r²SCAN gives a Ga atom (bonded to 5 O; to 4 O without the defect; 2.67 Å from the defect) at interstitial H (charge -1; as a hydroxyl; nearest metals Ga at 2.4 Å, Ga at 2.7 Å, Ga at 2.7 Å, Zn at 2.7 Å and Zn at 2.7 Å) in amorphous multicomponent oxide with In, Ga and Zn cations in a mole ratio of 1:3:2 (remark: not checked against measurements; a learned potential made the glass; metals trap two of the electrons, and in HSE06 such forms are almost never as stable as charge +1; includes a lasting rearrangement of the glass; without the cell's charged background, about 0.2 eV higher per unit of positive charge; with the core hole its sign may differ) a Ga 1s binding energy shift without final-state effects, relative to the Ga average in the defect-free film of -0.10 eV and an initial-state chemical shift of the Ga 1s XPS binding energy from the same atom's defect-free value of -0.37 eV.
PBEsol on HSE06 geometries predicts that In on Hf's site in HfO2 (Pca21) (charge 0, spin 1/2, about C1 symmetry, nucleus: Hf with 7 O at 2.05 to 2.20 Å, 2.14 Å from the atom with the most spin) (remark: a lower, rearranged state exists; the electron may be partly the host's own) has a Voronoi atomic spin population ρ of -0.005 electrons.
PBEsol on HSE06 geometries predicts that substitutional Si on the Al site next to substitutional Hf on the Al site in wurtzite AlN (charge -1, spin 1/2, about Cs symmetry, nucleus: Hf with 5 N at 2.00 to 2.93 Å and 1 Si at 2.58 Å, part of the defect and with the most spin) (remark: hardly checked against measurements for such a metal; the orbital term is left out, and may be large; the isotropic part lacks core polarization) has an A_iso(¹⁷⁷Hf) of -7.23 MHz and a ¹⁷⁷Hf anisotropic hyperfine parameter b (A∥ = a + 2b) of -8.57 MHz.
HISS gives a Si dangling bond (backed by two Si and one Ge, a centre of the Pb family) near the interface of SiO2 on biaxially strained Si0.5Ge0.5(001) (in-plane lattice constant of Si) (0.9 Å into the Si0.5Ge0.5 from interface 1, total charge 0, reaction: Si• + HF → Si-F + H) (remark: one path at one site in one model; the released atom ends up bonded, not free; an end point may not be fully relaxed; not checked against measurements) an initial-state energy relative to the isolated neutral dangling bond and gas-phase HF of -0.15 eV.
rev-vdW-DF2 gives the reaction H2O* → OH* + H* on Rh(211) precovered with 1.7 (MeCp) per nm² (1.78 nm² cell) (remark: not checked against measurements; the layer rearranges into a lower form than its reference; the layer has a lower arrangement that the search missed) a surface reaction energy ΔE, each adsorbate in its own cell of -0.70 eV.
optB88-vdW//rev-vdW-DF2 gives the reaction SiH4* + F* → SiH3* + HF* on Ru(0001) precovered with 11.8 F per nm² (1.02 nm² cell) (remark: not checked against measurements; an adsorbed state may be short-lived) a surface reaction energy ΔE, each adsorbate in its own cell of -1.16 eV.
HSE06 on r²SCAN geometries gives an O atom (bonded to 2 Ga and 1 Zn; 3.33 Å from the defect) at an O vacancy (charge +2; the missing O was bonded to 1 In, 1 Ga and 1 Zn; nearest metals Ga at 2.2 Å, In at 2.5 Å, Zn at 2.6 Å, In at 3.1 Å and Ga at 3.5 Å) in amorphous multicomponent oxide with In, Ga and Zn cations in a mole ratio of 3:2:1 (remark: such values missed their lab check; a learned potential made the glass) a ¹⁷O NMR quadrupolar coupling parameter C_Q of 6.39 MHz.
TASK on r²SCAN geometries gives 4H-SiC (P63mc) with Mn on 6.25% of the C sites (3.0×10²¹ cm⁻³) (periodic array of neutral dopants, site beside 4 Si (hexagonal), at the undoped r2SCAN lattice, site symmetry m, no spin-orbit coupling) (remark: not checked against measurements; another form is close in energy, and other methods may prefer it; the conduction band edge is ill-defined) a shift on doping of the fourth-lowest level into which the conduction band edge splits (minority spin) of 0.538 eV and a spectral weight of the fourth-lowest level into which the conduction band edge splits (minority spin) of 8 %.
r²SCAN predicts that substitutional Ge on the Ga site next to substitutional Ca on the Ga site in wurtzite GaN (charge 0, atom: N with 1 Ge at 1.83 Å, 2 Ga at 1.93 Å and 1 Ca at 2.25 Å, 1.8 Å from the defect) has a ground-state Bader charge of N of -1.67 e and a change in N Bader charge relative to the perfect crystal of -0.06 e.
r²SCAN predicts that an O atom (neighbours Ga at 1.85 Å (which has 4 O), Ga at 1.93 Å (5 O), Ga at 1.93 Å (5 O); 3.09 Å from the defect) at an O vacancy (charge 0; the missing O was bonded to 3 Ga; nearest metals Ga at 1.6 Å, Ga at 1.7 Å, Ga at 2.3 Å, Ga at 2.9 Å and Ga at 3.1 Å) in amorphous oxide of In and Ga in the atomic ratio 1:2 (remark: such values missed their lab check; a learned potential made the glass) has a ¹⁷O NMR quadrupolar coupling parameter C_Q of 5.41 MHz and an asymmetry parameter η of the electric field gradient tensor of 0.79.
HSE06//r²SCAN+rVV10 gives initially bare 4H-SiC(11-20), after adsorbing 11.2 Cl per nm² (1.07 nm² cell) (remark: a rebuilt layer, which a real surface needn't reach; r2SCAN+rVV10 missed its lab check on level shifts) an E_VBM − E_vac for the upper half of the slab of -5.86 eV and a lowest empty level of the top half of the slab, measured from vacuum of -4.24 eV.
B3LYP-D4/C-PCM predicts that transition state 2 along the aqueous H3PO4 + H3O⁺ pathway cleaving Si-N in Si(NH2)2F-N(SiH3)2, a cluster representing silicon nitride (3 further explicit waters, etchant at 1 mol/L, its parts already together, associative path; at this point: H transfer) has a Si(central)–N(leaving) bond length of 1.728 angstrom and a magnitude of the imaginary vibrational frequency of 658 cm-1.
HSE06 ΔSCF on r²SCAN+rVV10 geometries predicts that a surface As atom (bonded to H and 3 Ga; 0.3 Å below the adsorbate-free surface's top heavy atom) beside the adsorbed product of the step NH3 → NH2* + H* (NH3 dissociates at a bond to H) on clean (110) surface of GaAs (0.74 nm⁻² coverage) (remark: its lab check passed, but had no case like this; the product may have lower forms) has a ΔBE(As 3d5/2) vs. the substrate peak of 0.60 eV.
LAK on r²SCAN geometries predicts that Y-doped InGaZnO4 (R3m, 6.25% of In sites, 7.7×10²⁰ cm⁻³) (crystalline, Ga and Zn in distinct layers, ordered neutral dopants, lattice constants fixed at pristine r2SCAN values, SOC neglected) (remark: not checked against measurements) has a calculated host bandgap before doping of 1.978 eV and a calculated Eg between filled and empty bands (doped supercell, sampled k-points) of 2.056 eV.
PBE0-D3(BJ)/SMD//B3LYP-D4 with no outer waters and a literature proton hydration energy predicts that the aqueous equilibrium [Ge(H2PO4)2(OH)2(H2O)] ⇌ [Ge(H2PO4)2(OH)3]⁻ + H⁺ (ligand, in any protonation state: phosphate) (remark: the same calculation in ωB97M-V/SMD missed its lab check; the method's mean absolute error on like measurements is 4.1 log units) has a −log Ka at 25 °C of -1.9.
r²SCAN+rVV10//rev-vdW-DF2 predicts that SiH2I2* → SiH2I* + I* on NbSi2(10-12), Si-terminated, 3.9 N(CH3)2 nm⁻² precoverage (surface cell area 1.53 nm²) (remark: the same calculation in rev-vdW-DF2 missed its lab check on clean surfaces' barriers; the layer rearranges into a higher form than its reference, and a lower one may exist; only an estimate, as no saddle converged) has a reverse barrier referenced to the products adsorbed separately of 1.83 eV.
r²SCAN-D4//ωB97X-D3(BJ) gives the gas-phase dissociative ionization e⁻ + Hf(NHtBu)(OMe)3 → Hf(OMe)3 + NHtBu⁺ (rearranged) + 2 e⁻ (remark: not checked against measurements) a reaction threshold energy from thermochemistry at 0 K of 9.10 eV.
r²SCAN on HSE06 geometries predicts that Mg on B's site next to Mg on B's site in BN (F-43m) (charge 0, spin 1, about C2v symmetry) (remark: probably depends on the cell's size) has a total boron spin population of -0.06 electrons, a total magnesium spin population of 0.05 electrons and a total nitrogen spin population of 2.01 electrons.
r²SCAN on r²SCAN+rVV10 geometries gives an F atom (bonded to C; F-C 1.30 Å; one of 2 alike) of intact adsorbed hexafluorobutadiene on bare β-Si3N4(0001) (coverage 0.67 per nm²) (remark: the surface is metastable, as it has a lower form; at best metastable, as a reacted form is lower) a Bader charge on F in the ground state of -0.63 e and a highest minus lowest initial-state F 1s core-level shift (CLS) among like atoms of 0.06 eV.
r²SCAN-D4/SMD//B3LYP-D4 predicts that the edge-site SiH(OH)-Si bond of a Si10 cluster model of H-terminated Si(100), oxidized in water by a CH3CO3H + HF mixture (+3 explicit H2O, [preassociated etchant] = 1 M, stepwise oxidation) (remark: this method missed its lab check) has a ΔG(separated reactants → reactant complex) at 25 °C of 19.1 kJ/mol, a first transition-state free energy with respect to infinitely separated reactants (silicon–oxygen bond formation and hydrogen transfer, 25 °C) of 60.4 kJ/mol, a ΔGIM relative to the sum of the isolated reactants (adduct intermediate, T = 25 °C) of 53.8 kJ/mol, a ΔG(isolated reactants → TS2) at 25 °C (Si-O forms while Si-Si and O-O break in TS2) of 42.7 kJ/mol and a relative free energy of the product complex (PC) at 25 °C, with the sum of the isolated reactants set to zero of -477.0 kJ/mol.
PBEsol on r²SCAN geometries predicts that amorphous TiB2 with one added Nb atom (relaxation started from the biggest holes in the network, averaged over sites) (remark: the same calculation in r2SCAN missed its lab check; a learned potential made the glass; the glass settled further at some sites; single hops understate the barrier to diffusion) has a minimum single-hop barrier of 2.85 eV.
r²SCAN on r²SCAN+rVV10 geometries predicts that a C atom (in C9H17HfN2; bonded to H, 2 C and Hf; one of 5 alike) of reacted HfCp(NMe2)3 (split into C9H17FHfN2 (with F from the slab, with no bond to the surface) and C2H6N (on Si)) on F/Si(100)-(2×1) (1 ML, one F per dimer atom) (0.85 nm⁻² coverage) (remark: other products may be lower) has a Bader charge on C in the ground state of -0.18 e, a final-state Bader charge of C, including the core-hole charge of -1.26 e, an increase in the adsorbate's Bader electron population with the core hole (an overestimate of the charge transfer) of 0.12 and a highest minus lowest initial-state C 1s core-level shift (CLS) among like atoms of 0.08 eV.
ωB97X-D3(BJ) gives the product-complex minimum on the gas-phase potential energy surface for the protolysis Pt(NH2)2F4 + NH3 → Pt(NH2)3F3 + HF (spin-zero state) (remark: spin-contaminated) a F–H distance for the extra bond between the two reactants of 1.54 angstrom, a F-H Mayer bond order (extra bond between the reactants) of 0.13, a length of the additional N–N bond between the two reactants of 3.94 angstrom, a nitrogen–nitrogen Mayer bond order for the additional bond joining the two reactants of 0.16, a sum of Hirshfeld atomic charges Σq over the fragment from reactant 1 of -0.30 e and an absolute net spin population of the first-reactant fragment of 0.74.
HISS gives F on O's site in Si2N2O (Cmc21) (net spin 1 μB at charge 0 and 0 μB at charge -1, in a metastable form at charge -1) (remark: one charge is never the lowest (negative U); such barriers missed their lab check, and real ones can be far lower) a classical barrier to electron trapping by the defect in charge state 0, from configuration-coordinate curves of 0.08 eV, a Marcus activation energy for electron capture by the defect in charge state 0 of 0.08 eV and a Marcus barrier for hole capture in charge state -1 of 2.27 eV.
r²SCAN predicts that a freestanding (100) thin film (t = 0.66 nm) of NTa (Fm-3m) (3-layer slab) (remark: not checked against measurements) has an E − E_bulk per atom at 0 K of 0.290 eV atom⁻¹ and an energy relative to bulk, normalised to the nominal surface area (T = 0 K) of 1.44 J/m².
rev-vdW-DF2 predicts that TiCl4 adsorbed on Si/Ti-terminated Ti5Si3(0001) (remark: this method missed its lab check on binding energies; the program warned about an electronic state) has a harmonic-oscillator adsorption free energy at 10 Pa, 200 °C of -1.44 eV, a harmonic-oscillator adsorption free energy at 10 Pa, 300 °C of -1.18 eV and a harmonic-oscillator adsorption free energy at 10 Pa, 400 °C of -0.92 eV.
RPBE on r²SCAN geometries predicts that Pd solute in AlRh (Pm-3m) (chemical potentials bounded by the elemental phases or spontaneous vacancy formation, competing compounds not considered) (remark: the same calculation in r2SCAN missed its lab check; this route is in doubt) has an equilibrium activation energy for diffusion by the Rh vacancy mechanism, relative to its most stable site (Rh-rich limit) of 5.23 eV and an equilibrium activation energy for diffusion by the Rh vacancy mechanism, relative to its most stable site (Al-rich limit) of 3.01 eV.
r²SCAN gives a substitutional Cr impurity in Hf (P6_3/mmc) a Cr magnetic moment of 3.58 μ_B, a V_rel of -5.9 Å3 and a minimum Cr-Hf distance of 3.09 angstrom.
optB86b-vdW gives a bilayer of GaSe-type Ga2SeTe (Te-Ga-Ga-Se from the bottom) on ZrSe2 in AbC CbbC stacking (site order bottom to top, uppercase = anion, coherently strained layers) (remark: not checked against measurements; rough, as the gap is nearly or fully closed; sensitive to the choice of valence shells) an energy relative to AbC AccA stacking of 86.62 meV per unit cell and a spacing of the atomic planes bounding the van der Waals gap of 3.817 angstrom.
harmonic transition-state theory on rev-vdW-DF2 gives the reaction RuF2* + H* → RuF* + HF* on the Al/Ru-terminated RuAl(110) surface (remark: this method missed its lab check on barriers; the saddle is only one stage's, and another may be higher; DFT didn't follow the whole path) a log10 of the forward rate constant in s⁻¹ at 200 °C, per site at unit coverages of -3.0, a log10 of the forward rate constant in s⁻¹ at 300 °C, per site at unit coverages of 0.1, a log10 of the forward rate constant in s⁻¹ at 400 °C, per site at unit coverages of 2.2 and a 300 °C reverse rate constant per site at unit coverages, log10(k/s⁻¹) of 7.8.
HSE06 gives an added N atom (bonded to 1 Ga at 1.91 Å and 2 In at 2.15 to 2.17 Å; 1.3 Å into the amorphous InGaZnO4 from the interface) at an O vacancy with added N (charge 0; spin moment 1 μB; 1.3 Å into the amorphous InGaZnO4 from the interface) in a stack of all-amorphous SiO2-on-InGaZnO4 stack (remark: one small model of the interface) a ground-state IAO charge of N of -0.67 e.
binary-encounter-Bethe (BEB) theory on G0W0 levels//ωB97X-D3(BJ) gives gaseous AgCl(PMe3) (name: chloro(trimethylphosphine)silver) (remark: not checked against measurements) a total ionization cross section at an incident electron energy of 10 eV of 0.387 Å², a total ionization cross section at an incident electron energy of 12 eV of 1.65 Å², a total ionization cross section at an incident electron energy of 15 eV of 4.20 Å², a total ionization cross section at an incident electron energy of 20 eV of 9.15 Å², a total ionization cross section at an incident electron energy of 30 eV of 16.2 Å² and a total ionization cross section at an incident electron energy of 50 eV of 21.6 Å².